{"compound": "rhombohedral Al₈C₃N₄", "space_group": "R3̄m", "system": "bromine at the nitrogen position (BrN) (site 2 of 2), 8.33% Br doping", "method": "HSE06", "D(E) averaged from about 0.4 eV below to about 0.4 eV above EF [states/eV per atom]": 0.026}
{"compound": "trigonal Hf₅ZrC₃N₃", "space_group": "P3m1", "method": "r²SCAN+SOC", "D(E) averaged from about 0.4 eV below to about 0.4 eV above EF [states/eV per atom]": 0.210}
{"compound": "orthorhombic Ca₂CuO₃", "space_group": "Immm", "system": "tellurium at the copper position (TeCu), site fraction 1/5", "method": "HSE06", "D(E) averaged from about 0.4 eV below to about 0.4 eV above EF [states/eV per atom]": 0.079}
{"compound": "monoclinic Ti₄Co₃Pt", "space_group": "C2/m", "method": "HSE06", "D(E) averaged from about 0.4 eV below to about 0.4 eV above EF [states/eV per atom]": 0.387, "spin polarisation near the Fermi level [%]": 51.78, "maximum site-projected spin moment [μ_B]": 1.751}
{"compound": "trigonal HfZr₃Sb₂P₂", "space_group": "P3m1", "system": "neutral hafnium vacancy (VHf), 32-atom supercell", "method": "HSE06", "D(E) averaged from about 0.4 eV below to about 0.4 eV above EF [states/eV per atom]": 0.367}
{"compound": "tetragonal NiIn₅", "space_group": "I4/mcm", "system": "lead at the indium position (PbIn) (10-fold site), site fraction 1/20", "method": "N12", "remark": "doubtful", "D(E) averaged from about 0.4 eV below to about 0.4 eV above EF [states/eV per atom]": 0.363}
{"compound": "tetragonal Sc₂SnS₄", "space_group": "P4/mmm", "method": "optB88-vdW", "D(E) averaged from about 0.4 eV below to about 0.4 eV above EF [states/eV per atom]": 0.307}
{"compound": "LiMn3S4F2", "space_group": "P-3m1", "method": "LDA", "D(E) averaged from about 0.4 eV below to about 0.4 eV above EF [states/eV per atom]": 0.377, "spin polarisation near the Fermi level [%]": 48.18, "maximum site-projected spin moment [μ_B]": 4.210}